{"compound": "RuSc3B7", "space_group": "Cmcm, no. 63", "method": "r2SCAN meta-GGA", "ħω_p (intraband, unscreened) [eV]": 2.11, "lowest unscreened intraband plasma energy over electric-field directions [eV]": 1.89, "lowest bulk plasmon energy [eV]": 20.00, "α_s (opaque sample) [%]": 53, "visible transmittance T_vis at a film thickness of 10 nm [%]": 28, "spectral extent of optical hyperbolicity [eV]": 0.00}
{"compound": "ZrAu5", "space_group": "C2/m", "method": "r2SCAN meta-GGA", "ħω_p (intraband, unscreened) [eV]": 4.76, "lowest unscreened intraband plasma energy over electric-field directions [eV]": 4.17, "lowest bulk plasmon energy [eV]": 10.69, "α_s (opaque sample) [%]": 44, "visible transmittance T_vis at a film thickness of 10 nm [%]": 29, "spectral extent of optical hyperbolicity [eV]": 0.00}
{"compound": "Bi4Au3Pd", "space_group": "Pmm2, no. 25", "method": "r2SCAN meta-GGA", "ħω_p (intraband, unscreened) [eV]": 6.75, "lowest unscreened intraband plasma energy over electric-field directions [eV]": 5.35, "lowest bulk plasmon energy [eV]": 10.83, "plasmonic quality factor −ε_1/ε_2 at 633 nm": 0.69, "α_s (opaque sample) [%]": 27, "visible transmittance T_vis at a film thickness of 10 nm [%]": 20}
{"compound": "Mn2TiGa", "space_group": "Fm-3m", "method": "r2SCAN meta-GGA", "ħω_p (intraband, unscreened) [eV]": 5.23, "lowest bulk plasmon energy [eV]": 7.22, "plasmonic quality factor −ε_1/ε_2 at 633 nm": 0.16, "α_s (opaque sample) [%]": 43, "visible transmittance T_vis at a film thickness of 10 nm [%]": 30, "avg. Im ε_inter for λ from 800 to 2500 nm": 24}
{"compound": "GaCuLa", "space_group": "P63/mmc, no. 194", "method": "r2SCAN meta-GGA", "ħω_p (intraband, unscreened) [eV]": 3.74, "lowest unscreened intraband plasma energy over electric-field directions [eV]": 3.41, "lowest bulk plasmon energy [eV]": 12.45, "plasmonic quality factor −ε_1/ε_2 at 633 nm": 0.52, "α_s (opaque sample) [%]": 42, "visible transmittance T_vis at a film thickness of 10 nm [%]": 44}
{"compound": "GaPdScY", "space_group": "Amm2, no. 38", "method": "r2SCAN meta-GGA", "ħω_p (intraband, unscreened) [eV]": 3.23, "lowest unscreened intraband plasma energy over electric-field directions [eV]": 1.96, "lowest bulk plasmon energy [eV]": 12.78, "plasmonic quality factor −ε_1/ε_2 at 633 nm": 0.13, "α_s (opaque sample) [%]": 43, "visible transmittance T_vis at a film thickness of 10 nm [%]": 31}
{"compound": "La2Ca2Sb2N", "space_group": "I4/mmm, no. 139", "method": "r2SCAN+rVV10", "ħω_p (intraband, unscreened) [eV]": 2.67, "lowest unscreened intraband plasma energy over electric-field directions [eV]": 1.66, "lowest bulk plasmon energy [eV]": 10.90, "α_s (opaque sample) [%]": 67, "visible transmittance T_vis at a film thickness of 10 nm [%]": 45, "spectral extent of optical hyperbolicity [eV]": 0.14}
{"compound": "ZnAu8Sc2", "space_group": "Immm, no. 71", "method": "r2SCAN meta-GGA", "ħω_p (intraband, unscreened) [eV]": 4.90, "lowest unscreened intraband plasma energy over electric-field directions [eV]": 3.93, "lowest bulk plasmon energy [eV]": 10.76, "plasmonic quality factor −ε_1/ε_2 at 633 nm": 0.45, "α_s (opaque sample) [%]": 37, "visible transmittance T_vis at a film thickness of 10 nm [%]": 28}
{"compound": "Ga2Ir2SrB", "space_group": "P4/mmm, no. 123", "method": "r2SCAN meta-GGA", "ħω_p (intraband, unscreened) [eV]": 3.47, "lowest unscreened intraband plasma energy over electric-field directions [eV]": 3.35, "lowest bulk plasmon energy [eV]": 14.95, "α_s (opaque sample) [%]": 55, "visible transmittance T_vis at a film thickness of 10 nm [%]": 35, "spectral extent of optical hyperbolicity [eV]": 0.00}
{"compound": "FrKPo4", "space_group": "P4/mmm", "method": "r2SCAN+rVV10", "ħω_p (intraband, unscreened) [eV]": 6.60, "lowest unscreened intraband plasma energy over electric-field directions [eV]": 0.41, "lowest bulk plasmon energy [eV]": 4.11, "width of the transparency window above the plasmon [eV]": 0.41, "plasmonic quality factor −ε_1/ε_2 at 633 nm": 11, "α_s (opaque sample) [%]": 31}
{"compound": "Au4Pd4Ti", "space_group": "I4/mmm, no. 139", "method": "r2SCAN meta-GGA", "ħω_p (intraband, unscreened) [eV]": 4.51, "lowest unscreened intraband plasma energy over electric-field directions [eV]": 4.34, "plasmonic quality factor −ε_1/ε_2 at 633 nm": 0.46, "α_s (opaque sample) [%]": 34, "visible transmittance T_vis at a film thickness of 10 nm [%]": 16, "spectral extent of optical hyperbolicity [eV]": 0.00}
{"compound": "Al2ScSi", "space_group": "I4/mmm, no. 139", "method": "r2SCAN meta-GGA", "ħω_p (intraband, unscreened) [eV]": 5.70, "lowest unscreened intraband plasma energy over electric-field directions [eV]": 5.56, "lowest bulk plasmon energy [eV]": 16.42, "α_s (opaque sample) [%]": 37, "visible transmittance T_vis at a film thickness of 10 nm [%]": 13, "spectral extent of optical hyperbolicity [eV]": 0.00}